| formula | space group | system | method | remark | result |
|---|---|---|---|---|---|
| ScAl₇N₈ | No. 8 | iron interstitial (Feᵢ), atomically ordered alloy, growth limit most favourable to defect formation, iron chemical potential of 0 eV measured from the element | r2SCAN with HSE06 band edges | a lower state may be missing; not checked against measurements | charge-state +2 formation energy (E_F at the VB maximum) -0.70 eV; charge-state +1 formation energy (E_F at the VB maximum) 1.94 eV; charge-state 0 formation energy (E_F at the VB maximum) 5.89 eV; charge-state -1 formation energy (E_F at the VB maximum) 10.72 eV; charge-state -2 formation energy (E_F at the VB maximum) 16.19 eV; charge-state -3 formation energy (E_F at the VB maximum) 22.35 eV |
| bare tetragonal W2N(001), of the β-Mo2N type | - | reaction H2 → H* + H* (with one H going to the surface's N), 1.46 nm² cell | r2SCAN+rVV10 | the slab has a lower form | Bader partial charge on the reacting W atom in the transition-state structure 0.78 e; Bader partial charge on the reacting N atom in the transition-state structure -1.60 e |
| gaseous SbBr2 | - | name: antimony dibromide | ωB97M-V//ωB97X-D3(BJ) | - | energy change of the cation on relaxation from the neutral geometry -0.10 eV |
| monoclinic hafnium(IV) oxide | - | tungsten atom occupying a hafnium lattice site (W_Hf), charge +1, spin 1/2, about C1 symmetry, nucleus: Hf with 7 O at 2.04 to 2.23 Å, 3.42 Å from the atom with the most spin | r2SCAN on HSE06 geometries | hardly checked against measurements for such a metal; the isotropic part lacks core polarization | ¹⁷⁷Hf isotropic hyperfine parameter a_iso 27.1 MHz; axial hyperfine constant b of hafnium-177 with A∥ = a + 2b 0.92 MHz |
| amorphous SiO2 | - | one Ne atom, at one cell's lowest site, centred 2.82 Å from the nearest atom of the undisturbed glass, closest contact Ne to O 2.84 Å | r2SCAN+rVV10 | not checked against measurements; a learned potential made the glass | dissolution energy (referenced to the free gas, negative if favorable) -0.14 eV; zero-point energy (ZPE) contribution to the energy of solution 0.01 eV |
| near-interface oxygen vacancy in a-Al₂O₃/a-InGa₃Zn₂O₈ | - | at a depth of 1.2 Å in amorphous Al₂O₃ from interface 1, with 2 Al and 1 Ga nearest neighbors | HISS | one site in one model; a metastable level in HSE06; includes a wider rearrangement of the stack; not converged with the cell's size; the same calculation in HSE06 missed its lab check | (+1/0) charge transition level above the VBM of amorphous InGa₃Zn₂O₈ 3.27 eV |
| low-density a-InGaZnO₄ (ρ = 4.75 g/cm³) | - | In atom (neighbours O at 2.12, 2.13, 2.27 and 2.28 Å; nearest metal Ga at 3.02 Å; 3.41 Å from the defect) with the most spin in its sphere at an O vacancy holding one H (charge 0; as H on metal; the missing O was bonded to 2 In and 1 Ga; nearest metals Ga at 1.7 Å, In at 2.7 Å, Zn at 3.3 Å, Ga at 3.3 Å and In at 3.4 Å) | LAK on r2SCAN geometries | not checked against measurements; a learned potential made the glass; the isotropic part lacks core polarization | isotropic hyperfine constant A_iso of ¹¹⁵In 6936 MHz; principal value of A(¹¹⁵In) with the smallest magnitude 6832 MHz; principal value of A(¹¹⁵In) with the second-largest magnitude 6835 MHz; largest-magnitude eigenvalue of the In-115 hyperfine matrix 7140 MHz |
| In₂O₃ with an amorphous structure | - | O atom (bonded to 3 In; 3.26 Å from the defect) at an O vacancy holding two H (charge +2; as one H on metal and a hydroxyl; the missing O was bonded to 4 In; nearest metals In at 2.1 Å, In at 2.5 Å, In at 2.8 Å, In at 2.9 Å and In at 3.5 Å) | r2SCAN | such values missed their lab check; a learned potential made the glass | ¹⁷O NMR quadrupolar coupling parameter C_Q 4.13 MHz; EFG asymmetry parameter η 0.34 |
| wurtzite GaN co-doped with Ca (16.7% of cation sites) and Ge (16.7% of cation sites) | - | zero pressure, one Ga₃₂Ca₈Ge₈N₄₈ SQS | r2SCAN | not checked against measurements | thickness-mode electromechanical coupling coefficient kt² 2.0 % |
| hafnium monosilicide | No. 62 | carbon interstitial (Cᵢ) | LAK + defect scattering theory | not checked against measurements; only the initial slope, as a whole at.% may add far less; spin-orbit coupling would change it | isotropic average of the dilute-limit defect resistivity per at.% 65.1 μΩ cm per at.% |
| Mo((CH3)3CN)2(N(CH3)2)2 adsorbed on Mo(110) precovered with 4.6 CN per nm² | - | 1.75 nm² cell | rev-vdW-DF2 | this method missed its lab check on clean surfaces; the surface itself rearranges; the layer rearranges into a higher form than its reference, and a lower one may exist | surface binding energy of the adsorbate, E_b (negative if bound) -2.17 eV; shift in adsorption energy vs. the clean surface (positive if weaker) 2.51 eV |
| bare W(110) | - | reaction MoO2Cl2 → MoOCl2* + O* (dissociative adsorption), 1.13 nm² cell | rev-vdW-DF2//r2SCAN+rVV10 | not checked against measurements | reaction energy with the separated reactants as the zero of energy, to the product -4.81 eV |
| elemental silicon | No. 227 | uniaxial tension along [100] superimposed on a constant hydrostatic pressure of 8 GPa, other stress components relaxed, stress and strain relative to the hydrostatic state | r2SCAN | - | ε_trans along [010] at ε_axial = +15% -3.8 %; ε_trans along [010] at ε_axial = +17.5% -4.3 %; ε_trans along [010] at ε_axial = +20% -4.7 % |
| aqueous equilibrium [MoO2(HPO4)(OH)(H2O)2]⁻ ⇌ [MoO2(PO4)(OH)(H2O)]²⁻ + H2O + H⁺ | - | ligand, in any protonation state: phosphate | PBE0-D3(BJ)/SMD//B3LYP-D4 with 12 explicit outer waters | the same calculation in ωB97M-V/SMD missed its lab check; the method's mean absolute error on like measurements is 2.2 log units | pKa (25 °C) 4.7 |
| dissociative electron ionisation of isolated SiH₂(NH₂)₂ (products: SiH₂(NH₂), NH₂⁺, 2 e⁻) | - | - | ωB97M-V//ωB97X-D3(BJ) | not checked against measurements | 0 K thermochemical threshold energy 15.71 eV |
| acid hydrolysis of the Si–N bond in the silicon nitride cluster model Si(OH)₃-N(SiH₃)₂ by H₃O⁺ in aqueous solution | - | with 3 extra explicit water molecules and 1 M etchant, via an associative route | r2SCAN-D4/SMD//B3LYP-D4 | this method missed its lab check; ωB97M-V's Si-N barriers are far below those from measured etch rates | activation free energy at 25 °C (largest rise from the reactants or any earlier minimum) 71.9 kJ mol⁻¹; decadic logarithm of the Eyring–Polanyi rate per bond in s⁻¹ at 25 °C with etchant at 1 mol dm⁻³ 0.2 |
| reaction Ni(EtCp)2* → Ni(EtCp)* + (EtCp)* on Si-terminated NiSi2(111) | - | - | RPBE//rev-vdW-DF2 | this method puts whole depositions too far uphill | reaction energy E_rxn, non-interacting separate adsorbates -1.41 eV |
| gaseous WO2(OMe) | - | name: methoxodioxotungsten | ωB97M-V//ωB97X-D3(BJ) | not checked against measurements | vertical IP 9.42 eV; adiabatic ionization energy 8.85 eV; EA_v 1.91 eV; electron affinity E(optimized neutral) − E(optimized anion) 2.10 eV; E(neutral) − E(anion) at the anion's equilibrium geometry 2.27 eV |
| P substituting for Al at the Σ5 (310)[001] symmetric tilt grain boundary in θ-CuAl2 | - | one solute atom per 0.91 nm² | RPBE | not checked against measurements | Rice-Wang change in cleavage work per impurity atom (negative when embrittling), impurity at its minimum-energy site on either cleaved surface -0.50 eV |
| the reaction Ni(Me-amd)2* + H* → Ni(Me-amd)* + HMe-amd* on Al/Ni-terminated NiAl(110) | - | HMe-amd: N,N'-dimethylacetamidine, Me-amd: N,N'-dimethylacetamidinate | optB88-vdW//rev-vdW-DF2 | this method puts whole depositions too far uphill | reaction energy E_rxn, non-interacting separate adsorbates 0.34 eV |
| WI₄(a) → WI₃(a) + I(a) on the Si-terminated (112) face of the tetragonal polymorph of WSi₂ | - | - | rev-vdW-DF2 | this method missed its lab check; the surface itself rearranges | E_a from the adsorbed reactant 0.06 eV |
| the aqueous cleavage of the Si-C bond of Si(OH)2F-CH3 (a cluster model of a low-k organosilicate) by F⁻ | - | 3 further explicit waters, etchant at 1 mol/L, associative path | DLPNO-CCSD(T)/CBS//B3LYP-D4 plus ωB97M-V/SMD solvation | this method missed its lab check | activation free energy at 25 °C (largest rise from the reactants or any earlier minimum) 176.7 kJ mol⁻¹; decadic logarithm of the Eyring–Polanyi rate per bond in s⁻¹ at 25 °C with etchant at 1 mol dm⁻³ -18.2 |
| Ag-doped Σ9 (221)[11̄0] symmetric tilt grain boundary of fcc Cu | - | substitutional at a Cu site 1.6 Å from the GB plane, one solute per 0.77 nm² | r2SCAN | this method missed its lab check | solute segregation energy, referenced to a substitutional site in bulk Cu (negative values favour segregation) -0.21 eV |
| alpha-aluminum(III) oxide | - | nitrogen atom occupying an oxygen lattice site (N_O), charge +2, spin 1/2, about C1 symmetry, nucleus: Al with 6 O at 1.84 to 2.04 Å, 2.88 Å from the atom with the most spin | HSE06 | the isotropic part lacks core polarization | ²⁷Al isotropic hyperfine coupling constant 13.4 MHz; axial hyperfine coupling constant b of ²⁷Al with A∥ = a + 2b 2.08 MHz |
| Cl substituting for Co at the Σ9 (221)[1-10] symmetric tilt grain boundary in fluorite CoSi2 | - | substituting on the most compressed Co site, one solute atom per 1.27 nm² | r2SCAN | not checked against measurements | solute binding energy relative to a substitutional site in bulk CoSi₂, negative if bound 0.46 eV |
| hexagonal gallium mononitride | - | rhodium atom occupying a gallium lattice site (Rh_Ga), q = +2, defect density 1×10²⁰ cm⁻³, without phonon-carrier scattering, orientational average | HSE06 (partly with r2SCAN force constants) + T-matrix and Boltzmann transport | the same calculation in r2SCAN missed its lab check on dopants that give free carriers; the defect's scattering is probably a little low; from a small supercell, whose images affect the defect strongly | κ_L (300 K, defect IFC perturbation only) 159 W/m·K |
| aluminium | No. 225 | interstitial N paired with interstitial O, 108-site cell, pair separation 3.24 Å, no common host neighbours, N with 4 and O with 4 Al neighbours | RPBE on rescaled r2SCAN geometries | not checked against measurements; takes r2SCAN's k-mesh correction, which is too large for this functional; the interaction reaches far, so further shells and periodic images may matter | binding energy of the complex (positive if association is favoured) 0.097 eV |
| interstitial N at the Σ5 (310)[001] symmetric tilt grain boundary in L12 Al₃Sc | - | Γ = 1/1.06 atoms/nm² | r2SCAN | not checked against measurements | Rice-Wang change in cleavage work per impurity atom (negative when embrittling), impurity at its minimum-energy site on either cleaved surface -0.06 eV; ΔW_sep (solute at its lowest-energy fracture-surface site) -0.01 J/m2; energy to transfer the solute from an interstitial site in bulk Al₃Sc to its most stable site on either fracture surface -1.24 eV |
| short-circuited Mo(110)/Hf₀.₅Zr₀.₅O₂(001)/Mo(110) capacitor with a polar Pca2_1 film | - | 8 cation planes thick, ordered alloy, bcc Mo strained to fit the film, single domain, polarization counted from cubic fluorite, with Si in place of all the outermost cations at its top interface, polarized away from the top interface | RPBE on r2SCAN+rVV10 geometries | not checked against measurements | ΔΦ_Bn (top interface, vs. stoichiometric interface) -0.13 eV |
| the reactant complex of the gas-phase oxygen transfer Ru(dmbd)(CO)2 + N2O → RuO(dmbd)(CO)2 + N2 | - | singlet; dmbd: 2,3-dimethylbutadiene | ωB97X-D3(BJ) | - | relative entropy at 298 K and 1 bar (vs. separated reactants) -154.9 J/(mol K); Ru–N bond length (additional bond between the reactants) 2.13 Å; Mayer bond order for the additional inter-reactant Ru-N bond 0.19; total Hirshfeld charge of the reactant 1 fragment -0.05 e |
| gas-phase ligand-exchange reaction WOCl₄ + AlI₃ → WOCl₃I + AlClI₂ | - | - | r2SCAN-D4 on a saddle from the learned potential OrbMol-v2 | not checked against measurements; DFT didn't confirm this saddle | relative electronic energy ΔE of the singlet TS (separated reactants as zero) -12.1 kJ mol⁻¹ |
| e + MoCl₂Br₂ → Br + MoCl₂Br+ + 2e (dissociative ionization, gas phase) | - | - | PBE0-D3(BJ)//ωB97X-D3(BJ) | not checked against measurements | 0 K thermochemical threshold energy 11.72 eV |